Simulation summary

- tetragonal BaPbHf$_{2}$O$_{6}$ (P4/mmm, tetragonal): PBEsol density 9.343 g/cm3, mean NN distance 2.236 Å, lattice parameter a 4.139 Å, lattice constant c 8.273 Å, mean bond length between the Hf site and its 6 nearest neighbours 2.069 Å
- MgSn2ZnO4 (P4mm): PBE+D3(BJ) density 4.798 g/cm3, mean NN distance 2.066 Å, lattice parameter a 3.877 Å, lattice constant c 9.007 Å, mean bond length between the Mg site and its 4 nearest neighbours 1.998 Å
- tetragonal Pt$_{5}$SbPb (P4/mmm, tetragonal): PBE density 16.41 g/cm3, mean NN distance 2.837 Å, lattice parameter a 4.007 Å, lattice constant c 8.222 Å, mean bond length between the Sb site and its 12 nearest neighbours 2.869 Å
- SrAsFeCrO6 (R3): PBE density 4.809 g/cm3, mean NN distance 1.900 Å, lattice parameter a 5.551 Å, lattice constant c 14.22 Å, mean bond length between the Cr site and its 3 nearest neighbours 1.743 Å